DFT results

1. NaLiMnI3Br (P1): vdW-DF-C09 hole mass (harmonic mean over directions) 1.333 m_e, largest spin moment on one atom 4.444 μB